Calculated properties

When a sulfur dopant on an oxygen site in cubic MgO [Fm-3m, no. 225] (global-minimum configuration found for each charge state) is calculated with HSE06 (remark: not checked against measurements), the isotropic principal value of the elastic dipole (positive if it expands the crystal) (charge 0) is 17.5 eV.
When a zinc interstitial defect in diamond cubic Si (in the lowest-lying minimum on its diffusion path) is calculated with HSE06 (remark: the same calculation in r2SCAN missed its lab check), the isotropic principal value of the elastic dipole (positive if it expands the crystal) (charge 0) is 6.3 eV.
When Ta on Ti's site in rock-salt TiC [Fm-3m] is calculated with PBEsol (remark: not checked against measurements), the isotropic principal value of the elastic dipole (positive if it expands the crystal) is 3.9 eV.
When a rhodium substitutional in fcc Ag is calculated with r2SCAN (remark: the same calculation in PBEsol missed its lab check), the isotropic principal value of the elastic dipole (positive if it expands the crystal) is -3.0 eV.